DFT results

Within HISS, gold incorporated on the magnesium sublattice (AuMg) in magnesium oxide (space group Fm-3m) (M$_{tot}$ = 1 μ_B at q = +2, M$_{tot}$ = 2 μ_B at q = +1) (remark: the spin is unsure; this method missed its lab check) is found to have a (+2/+1) thermodynamic transition level above the valence band edge of 1.84 eV and a (+2/+1) thermodynamic transition level below the conduction band edge of 5.97 eV.
A fluorine–vacancy defect pair (FC–VC) in 4H-silicon carbide (both defects at cubic (k) sites of the C sublattice, net magnetic moment 0 μB at q = +1 and 1 μB at q = 0, not the lowest-energy form but a metastable one at q = +1) was studied in DFT-r2SCAN (remark: such values missed their lab check), where its energy released on relaxing charge state +1 from the equilibrium geometry of charge state 0 to its own equals 0.57 eV and its energy released on relaxing charge state 0 from the equilibrium geometry of charge state +1 to its own equals 0.53 eV.
Within transition-state theory on r²SCAN+rVV10, the reaction O-Ni(EtCp)* + H2O → O-Ni(OH)* + EtCpH (co-reactant's ligand exchange; following O-H* + Ni(EtCp)2 → O-Ni(EtCp)* + EtCpH; the grafted Ni is bonded to one O and one OH of the surface) on α-cristobalite SiO$_2$(101) with 4.9 Q3 silanols (single Si-OH) per nm² (1.63 nm² surface cell) (remark: this method missed its lab check on barriers; a lower path may exist; the products lie above the transition state) is found to have a log10(rate/s⁻¹) per free site from the gas at 1 Torr, 100 °C of -1.8, a log10(rate/s⁻¹) per free site from the gas at 1 Torr, 200 °C of -1.0, a log10(rate/s⁻¹) per free site from the gas at 1 Torr, 300 °C of -0.5, a log10(rate/s⁻¹) per free site from the gas at 1 Torr, 400 °C of -0.1, a log10 of the surface reaction rate constant in s⁻¹, starting from the adsorbed state, at 100 °C of -1.1 and a log10 of the surface reaction rate constant in s⁻¹, starting from the adsorbed state, at 200 °C of 1.8.
Within harmonic transition-state theory on r²SCAN+rVV10//rev-vdW-DF2, Cl transfer from adsorbed NiCl$_2$ to the Ni/Si-terminated NiSi(010) surface (unit cell with b < a < c) to give NiCl* and Cl* (remark: the same calculation in rev-vdW-DF2 missed its lab check on barriers; the saddle has no imaginary mode on a rigid slab; it probably has a faster way to split) is found to have a lg(k$_{fwd}$/s⁻¹) at 200 °C of 11.7, a lg(k$_{fwd}$/s⁻¹) at 300 °C of 11.8, a lg(k$_{fwd}$/s⁻¹) at 400 °C of 11.9, a log10 of the backward rate constant in site⁻¹ s⁻¹ at 300 °C and unit coverages of 6.4 and a log10 of the reactive sticking coefficient at 300 °C of 0.0.